Computed values

Mg4SSeTe2 (Cm) / r²SCAN+D4 / electron band mass: 0.26 m_e
HfZrGeSiO8 (No. 82) / PBE / cell volume per atom: 10.4 A^3/atom
TiV2NbO8 (No. 6) / PBEsol / net magnetization: 0.21 Bohr magnetons per atom
B3NSb2 (No. 156) / PBE / formation energy: 0.77 eV atom⁻¹